OH-terminated α-cristobalite SiO2(101) with 4.9 OH nm⁻² as single silanols, reaction O-La(C5H5)2* + H2O → O-La(C5H5)(OH)* + CpH (co-reactant's ligand exchange; following O-H* + LaCp3 → O-La(C5H5)2* + CpH; the grafted La is bonded to two O and two OH of the surface), lateral cell size 1.63 nm²
functional: r2SCAN+rVV10
E_HOMO − E_vac of the slab after the reaction step with any gaseous product removed: -5.72 eV
post-reaction slab LUMO (vs. vacuum, any volatile product removed): -1.46 eV
difference in surface-normal dipole per cell, reacted surface without any gaseous product minus the step's starting surface (positive towards the vacuum): 0.16 e Å